Computed values

RPBE//rev-vdW-DF2 predicts that the reaction Ru(cymene)(chd)* + O* → Ru(cyclo[C(C(CH3)2)CHCHC(CH3)CHCH])(chd)* + OH* on Ru(10-11) (chd: 1,3-cyclohexadiene, cymene: p-cymene) (remark: this method puts whole depositions too far uphill) has a reaction energy for separately adsorbed reactants and products of -1.13 eV.
optB88-vdW//rev-vdW-DF2 gives the reaction Hf(N(CH3)2)3N* → Hf(N(CH3)2)2N* + N(CH3)2* on Hf/N-terminated HfN(100) (remark: this method puts whole depositions too far uphill; the program warned about an electronic state) a reaction energy for separately adsorbed reactants and products of 0.19 eV.
optB88-vdW//rev-vdW-DF2 gives CH₂OH* → CHOH* + H* on Mo(111) (remark: not checked against measurements) a reaction energy for separately adsorbed reactants and products of 0.00 eV.
rev-vdW-DF2 on r2SCAN+rVV10 geometries predicts that the reaction C=C + HF → C(F)-CH of one molecule with one C=C bond in hydrogenated amorphous carbon (a-C:H) with 36% H (modelled as C96H54) (at one 1.32 Å bond picked as typical, with the attacked C bonded to 3 C, and the double bond's other C to 3 C at angles of 116° and 126° to the bond) (remark: the same calculation in r2SCAN+rVV10 missed its lab check on reaction energies; the glass is a bond-switching model) has a reaction energy relative to the gas-phase molecule and the pristine glass (negative = exothermic) of 0.61 eV.